Calculations on the (111) surface of TaVPt6 in P4/mmm with r2SCAN yield a surface energy of 2.20 J/m2.